Calculated properties

Calculations on polar o-Hf₀.₅Zr₀.₅O₂ with 3.12% of the cations replaced by Mg and 1.56% of the O sites left vacant as compensation ((001)-oriented film at -1% epitaxial strain, biaxial, one Zr₁₆Hf₁₅MgO₆₃ special quasirandom structure, uniform switching through the t-phase) with r2SCAN+rVV10 yield a mean travel of the anions relative to the cations of 0.552 Å and an effective charge of an anion over its travel of -2.00 e.
Calculations on the reaction O-[C6H15Si]* + HfCp(NMe2)3 → O-Hf(C5H5)(NMe2)2* + [C6H15Si]NMe2 (HfCp(NMe2)3 = (cyclopentadienyl)tris(dimethylamido)hafnium) at a full inhibitor layer of butyl(dimethylamino)dimethylsilane (bound by SiMe2(nBu)(NMe2) + H* → SiC6H15* + C2H7N; 2.1 per nm²), less one molecule per cell, on amorphous SiO₂ with 4.1 OH/nm² (1.45 nm² supercell, gas pressure 10 Pa) with transition-state theory on HSE06-D3(BJ)//r2SCAN+rVV10 (remark: not checked against measurements; from a constrained structure, not a true saddle; one patch of a glass that a learned potential made; the separated products may be too high; the slab has a lower form; with estimated vibrations) yield a log10 of the net rate per site in s⁻¹, ignoring competing reactions (150 °C) of -15.4, a log10 of the net rate per site in s⁻¹, ignoring competing reactions (250 °C) of -13.1 and a log10 of the net rate per site in s⁻¹, ignoring competing reactions (350 °C) of -11.6.
Calculations on CH₃CH₂CH₂CH₃* → CH₃CH₂CH₂CH₂* + H* on the Al-terminated θ-CuAl₂(001) surface with optB88-vdW//rev-vdW-DF2 (remark: not checked against measurements) yield a reaction energy (each species adsorbed separately) of 0.22 eV.
Calculations on the AbA BaB AbA configuration of a WSe₂/MoSe₂/WSe₂ heterostack (bottom → top) (stacking listed bottom to top, anions in uppercase, layers strained to a common in-plane lattice constant) with LDA (remark: not checked against measurements) yield a valence band maximum relative to the vacuum above of -5.170 eV and a conduction band minimum relative to the vacuum above of -4.180 eV.
Calculations on an O atom (bonded to 2 Ga and 1 Zn; 3.45 Å from the defect) at interstitial H (charge -1; as H on metal; nearest metals In at 1.8 Å, Ga at 2.2 Å, Ga at 2.7 Å, Zn at 3.1 Å and In at 3.1 Å) in amorphous In-Ga-Zn oxide (In:Ga:Zn = 1:2:1) with HSE06 on r2SCAN geometries (remark: such values missed their lab check; a learned potential made the glass; usually not the lowest form at this charge) yield a quadrupole coupling C_Q of ¹⁷O of 5.54 MHz.
With LAK + Boltzmann transport with a constant mean free path, we obtain for L10 InMg (DFT-r2SCAN optimised crystal structure) (remark: not checked against measurements) a transverse orbital magnetoresistance Δρ/ρ (averaged over three axes, with field times mean free path at 100 T nm) of 1.0 %, a transverse orbital magnetoresistance Δρ/ρ (averaged over three axes, with field times mean free path at 1000 T nm) of 23 %, a longitudinal orbital magnetoresistance Δρ/ρ (averaged over three axes, with field times mean free path at 100 T nm) of 0.32 % and a longitudinal orbital magnetoresistance Δρ/ρ (averaged over three axes, with field times mean free path at 1000 T nm) of 5.3 %.
Calculations on an O atom (bonded to 2 In, 1 Ga and 1 Zn at 1.89 to 2.42 Å) in amorphous InGaZnO_x (In/Ga/Zn molar ratio 5/1/3) (sample 4, generated by quenching, no defect introduced) with LAK on r2SCAN geometries (remark: such values missed their lab check; a learned potential made the glass) yield a quadrupole coupling C_Q of ¹⁷O of 3.63 MHz.
With r2SCAN+rVV10, we obtain for the reaction [C6H6N]* + MoO2Cl2 → Cl* + [C6H6N]MoO2Cl at a full inhibitor layer of aniline (bound by aniline + OH* → C6H6N* + H2O; 2.7 per nm²) on a-MoO₃ with 4.1 OH/nm² (Mo native oxide model) (supercell area of 1.46 nm²) (remark: an unconfirmed saddle; one patch of a glass that a learned potential made) a Bader charge of the reacting N atom at the transition state of -1.22 e and a Bader charge of the reacting Cl atom at the transition state of -0.60 e.
Calculations on gaseous Hf(MeCp)(NMe2)2⁺ (singlet, cation of: bis(dimethylamido)(methylcyclopentadienyl)hafnium) with ωB97X-D3(BJ) yield a zero-point energy of 7.581 eV.
Calculations on the Al vacancy on Al-terminated L12 Al3Sc(210) (most stable bulk-truncated termination) with r²SCAN (remark: this method missed its lab check on pure metals' adatoms; its lowest form is 2 × Al vacancy plus Al adatom; a lower form of the defect may exist; uses lower magnetic states in which it wasn't relaxed; this ideal face wouldn't be stable in equilibrium) yield a migration barrier (along [001]) of 0.57 eV and a saddle-point energy relative to the unreconstructed defect (along [001]) of 0.56 eV.
With r2SCAN+rVV10, we obtain for polar orthorhombic (Pca2_1) Hf₀.₅Zr₀.₅O₂, La on 6.25% of cation sites, Ti on 3.12% of cation sites, compensating O vacancies on 1.56% of O sites (0 GPa, Zr₁₅Hf₁₄La₂TiO₆₃ quasirandom supercell, single configuration, single domain, 1-axis on the long axis, 3-axis on the polarization vector as defined from cubic fluorite) (remark: not checked against measurements) an elastic constant C11 of 334 GPa, an elastic constant C22 of 366 GPa, an elastic constant C33 of 358 GPa, an elastic constant C23 of 121 GPa, an elastic constant C13 of 103 GPa and an elastic constant C12 of 130 GPa.
Calculations on ordered As-for-N substitution (1 per 8 N sites) in aluminum nitride in No. 186 (wurtzite, charge-neutral Al₈N₇As supercell, space group P3m1, uniaxial tension along [0001], other stress components relaxed) with HSE06 on r2SCAN geometries (remark: not checked against measurements; earlier instabilities weren't tested) yield an ideal tensile strength (estimated at r2SCAN's peak strain) of 27.6 GPa.
With PBEsol on r2SCAN+rVV10 geometries, we obtain for an O vacancy at the 180° domain wall on (010) in polar orthorhombic (Pca2₁) ZrO₂ (3-coordinate O site, defect at (0.25, 0.75, 0.25) of the nonpolar prototype cell, charge state 0, one per 54 Å² of a wall that preserves the tetragonal pattern and polar-layer registry and moves with each O staying in its cation tetrahedron) (remark: not checked against measurements) a barrier for the wall to step through the defect (easier direction) of 0.039 eV, a barrier for the wall to step through the defect (harder direction) of 0.117 eV, a highest overall climb for the wall to pass the defect (easier direction) of 0.216 eV, a highest overall climb for the wall to pass the defect (harder direction) of 0.216 eV and a barrier for the same area of wall without the defect of 0.098 eV.
Calculations on the gas-phase dissociative electron attachment e⁻ + Si(allyl)Cl3 → SiCl3 + allyl⁻ with PBE0-D3(BJ)//ωB97X-D3(BJ) (remark: not checked against measurements) yield a thermochemical threshold energy at 0 K of 2.71 eV.
Calculations on the reaction N(surface) + 3/2 Cl2(g) → 3 Cl(surface) + 1/2 N2(g) on GaN(101̄0), bare before modification, with each of 3.0 N per nm² replaced by 3 Cl (cell area 0.99 nm²) with RPBE//r2SCAN+rVV10 (remark: not checked against measurements; a rebuilt layer, which a real surface needn't reach) yield a mean reaction energy (from zero up to this coverage) of -4.66 eV.
Calculations on a Ga atom (bonded to 4 O; to 5 O without the defect; 2.19 Å from the defect) at an O vacancy (charge 0; the missing O was bonded to 2 In and 2 Ga; nearest metals Ga at 1.8 Å, In at 1.8 Å, Ga at 2.2 Å, In at 2.8 Å and Ga at 3.5 Å) in amorphous In-Ga-O with In:Ga = 1:2 with r²SCAN (remark: not checked against measurements; a learned potential made the glass; includes a lasting rearrangement of the glass; with the core hole its sign may differ) yield an initial-state Ga 1s binding-energy shift (relative to its element's mean in the defect-free film) of -0.28 eV and an initial-state Ga 1s binding-energy shift (relative to the same atom without the defect) of -0.04 eV.
With ωB97M-V//ωB97X-D3(BJ), we obtain for the pre-reactive complex of the abstraction ScCl₃ + SiH₃ → ScCl₂ + SiH₃Cl in the gas phase (spin multiplicity 2) (remark: not checked against measurements) an enthalpy at 298 K relative to the separated reactants of -41.8 kJ/mol.
With r2SCAN+rVV10, we obtain for polar orthorhombic ZrO₂ (space group Pca2_1) with 12.5% of the cations replaced by In and 12.5% by Nb (σ = 0, single SQS configuration, Zr₂₄In₄Nb₄O₆₄) a mean Bader charge of In of 2.03 e, a mean Bader charge of Zr of 2.69 e, a mean Bader charge of Nb of 2.88 e and a mean Bader charge of O of -1.32 e.
Calculations on an isolated pair of neutral Lu and Ir atoms (lowest electronic state found, spin-unrestricted) with scalar-relativistic r2SCAN yield a net number of unpaired spins (0.45 Å apart) of 0.00, a net number of unpaired spins (0.5 Å apart) of 2, a net number of unpaired spins (0.6 Å apart) of 2, a net number of unpaired spins (0.7 Å apart) of 2, a net number of unpaired spins (0.8 Å apart) of 2 and a net number of unpaired spins (0.9 Å apart) of 0.00.
With RPBE, we obtain for a 4-atom Cu cluster on bare TiN(111), ending in Ti (unreacted with the surface) (remark: the same calculation in r2SCAN+rVV10 missed its lab check; the program warned about an electronic state; the slab's magnetism may be an artefact) an energy of the heaped or upright form less the flat-lying form of 1.09 eV.
Calculations on gaseous Ir(NO) (name: nitrosyliridium) with ωB97M-V//ωB97X-D3(BJ) (remark: not checked against measurements; unsure, as CCSD(T) disagrees; the double hybrid and the other functionals disagree; includes a large, rough spin-orbit shift) yield a vertical ionization energy of 8.05 eV and an adiabatic ionization energy of 7.89 eV.
With r²SCAN, we obtain for B substituting for As in zinc blende gallium(III) arsenide in No. 216 a distance from the B atom to its nearest neighbour, Ga (charge -2) of 2.09 Å and a displacement of the B atom from the lattice site (charge -2) of 0.04 Å.
Calculations on a Ga atom (bonded to 4 O; to 5 O without the defect; 2.49 Å from the defect) at an O vacancy (charge 0; the missing O was bonded to 2 In, 1 Ga and 1 Zn; nearest metals Zn at 1.5 Å, In at 1.9 Å, Ga at 2.5 Å, In at 2.6 Å and Zn at 3.1 Å) in amorphous In-Ga-Zn oxide (In:Ga:Zn = 2:1:2) with r²SCAN (remark: not checked against measurements; a learned potential made the glass; with the core hole its sign may differ) yield an initial-state Ga 1s binding-energy shift (relative to its element's mean in the defect-free film) of -0.02 eV and an initial-state Ga 1s binding-energy shift (relative to the same atom without the defect) of 0.13 eV.
Calculations on a Si atom (bonded to 3 H and N) of intact adsorbed trisilylamine on bare (111)-oriented copper surface (adsorbed at an areal density of 1.14/nm²) with r2SCAN ΔSCF on r2SCAN+rVV10 geometries (remark: its lab check passed, but had no case like this) yield a core-level Si 2p3/2 binding energy (from the Fermi level, calibrated to one measured line) of 101.14 eV.
Calculations on an O atom (bonded to C, and to Al of the surface) of intact adsorbed CF3COOH on bare alpha-Al₂O₃ (0001) (adsorbed at an areal density of 0.73/nm²) with HSE06 ΔSCF on r2SCAN+rVV10 geometries (remark: its lab check passed, but had no case like this; at best metastable, as a reacted form is lower; a bond of the surface opens) yield a core-level O 1s binding energy (from the vacuum level of the adsorbate-free surface, calibrated to one measured line) of 536.52 eV and a core-level O 1s binding-energy shift (relative to the substrate's own line) of 1.28 eV.
With HSE06, we obtain for interstitial hydrogen in amorphous Ga₂O₃ (average over sites) (remark: a learned potential made the glass; not checked against measurements; some of its traps are shallow in r2SCAN, and may ionise in a larger cell) an energy as a hydroxyl beside two trapped electrons less that as a hydride (charge -1) of -0.16 eV.
With detailed balance with unit sticking on RPBE//rev-vdW-DF2, we obtain for I2 adsorbed on Si-terminated hexagonal MoSi2(10-11) (remark: the same calculation in rev-vdW-DF2 missed its lab check on binding energies; some starts fell apart, so it may be short-lived) a log10 of the desorption rate constant in s⁻¹ (200 °C) of 12.5, a log10 of the desorption rate constant in s⁻¹ (300 °C) of 13.0 and a log10 of the desorption rate constant in s⁻¹ (400 °C) of 13.3.
Calculations on the reaction TiCpCl2* → TiCl2* + (Cp)* on Al-terminated Al3Ti(110) with RPBE//rev-vdW-DF2 (remark: DFT didn't follow the whole path; an earlier saddle may be higher) yield an activation barrier from the adsorbed reactant of 1.27 eV.
Calculations on an O atom (neighbours Zn at 1.93 Å (which has 4 O), Zn at 1.94 Å (4 O), In at 2.17 Å (5 O), In at 2.44 Å (6 O); 2.37 Å from the defect) at interstitial H (charge 0; as H on metal; nearest metals Zn at 1.8 Å, Zn at 1.8 Å, In at 2.1 Å, Zn at 2.9 Å and In at 3.5 Å) in amorphous InGaZnO_x (In/Ga/Zn molar ratio 5/1/6) with LAK on r2SCAN geometries (remark: a learned potential made the glass; the structure isn't a minimum in HSE06; this form is never the stable one in HSE06) yield an isotropic ¹⁷O hyperfine coupling of -32.9 MHz, a principal ¹⁷O hyperfine value (smallest in size) of -10.1 MHz, a principal ¹⁷O hyperfine value (middle in size) of -10.4 MHz and a principal ¹⁷O hyperfine value (largest in size) of -78.0 MHz.
Calculations on the Zn interstitial in zinc blende Ge₀.₅Si₀.₅ (ordered structure, neutral charge state, defect concentration 1×10²⁰ cm⁻³) with r2SCAN + T-matrix and Boltzmann transport (remark: this method missed its lab check; the real, disordered material conducts heat much less well) yield a reduction of the lattice thermal conductivity at 300 K of 62 % and an added thermal resistivity at 300 K of 13 m K/kW.
Calculations on a Ga atom (neighbours O at 1.81, 1.82, 1.85 and 1.89 Å; nearest metal Ga at 2.99 Å; 2.25 Å from the defect) at interstitial H (charge 0; as H on metal; nearest metals In at 2.0 Å, In at 2.2 Å, Ga at 2.3 Å, In at 2.5 Å and In at 3.3 Å) in amorphous InGaZnO_x (In/Ga/Zn molar ratio 4/2/3) with LAK on r2SCAN geometries (remark: a learned potential made the glass; this form is never the stable one in HSE06) yield a net s spin on the atom (in its PAW sphere) of -0.003 electrons, a net p spin on the atom (in its PAW sphere) of -0.006 electrons and a net d spin on the atom (in its PAW sphere) of -0.001 electrons.
With one-shot HSE06 on r2SCAN+rVV10 orbitals and geometries, we obtain for an M-phase (P21/c) Hf₀.₅Zr₀.₅O₂ (1̄11) film with 8 layers of metal ions and vacuum on both sides (4 H₂O adsorbed on each side of the slab per 44 Å² cell, alternating Hf and Zr cation planes) (remark: not checked against measurements; some molecules are loosely bound and turn easily; sensitive to the arrangement of H) a change in ionisation energy from the bare film (from the bulk band edge, mean of both faces) of -1.67 eV.